First-principles data

At the r²SCAN on r²SCAN+rVV10 geometries level, a surface Si atom (bonded to H and 2 Si, and to Si of the adsorbate; 0.1 Å above the adsorbate-free surface's top heavy atom; one of 2 alike) beside reacted SiF2 (inserted into a surface Si-Si bond) on 2×1-reconstructed Si(100) slab with both atoms of every dimer singly H-terminated (coverage 0.85 per nm²) (remark: other products may be lower) shows a Bader charge of Si (ground state) of 0.59 e and a Bader charge of Si (with the core hole, counting its charge) of -0.78 e.

According to r²SCAN, C on O's site in α-quartz SiO2 (P3221) (charge +2) has a Bader charge of Si (one atom 3.9 Å from the defect's centre) of 3.21 e and a Bader charge of Si (one atom 4.0 Å from the defect's centre) of 3.21 e.